First-principles data

Mo2Ni3Si Laves phase, (10-10) slab; r²SCAN; work function Φ: 4.57 eV
27R-SiC; r²SCAN+rVV10; modulus of elasticity in shear: 202 GPa; modulus of elasticity in tension: 469 GPa; vs lab value: SiC (phase not stated): shear modulus 179 GPa (ceramic, armour-grade tile, density 3.152 g/cm3, ultrasonic), Young's modulus 400 GPa (fibre)
Pd4GeSi (No. 62); r²SCAN; volume per atom: 14.6 Å3/atom
HfTi3N2 (No. 38), (001) slab; GGA-PBEsol; E_surf: 2.54 J m-2
Sc2Ni3Ru (No. 194); r²SCAN; volume per atom: 14.1 Å3/atom
Rb6Na4Tl13 (No. 204); r²SCAN+rVV10; net spin moment: 0.00 μB/atom
NpRh3 (Pm-3m); r²SCAN; formation energy: -0.56 eV atom⁻¹
C4H4N2S2 (P21/c); r²SCAN+rVV10; bulk modulus B: 14 GPa